DFT results

With GGA-PBEsol, we obtain for the (11-20) surface of MgLu2TiO6 (R-3) (5.4 Å film) an electron affinity of 2.74 eV. Calculations on Eu1 Ge2 Zn2 (I4/mmm) with PBEsol+D3(BJ)+U yield a density of states within about 0.4 eV of the Fermi level of 0.332 states/eV per atom, a spin polarisation near the Fermi level of 9.43 % and a largest spin moment on one atom of 6.733 μB.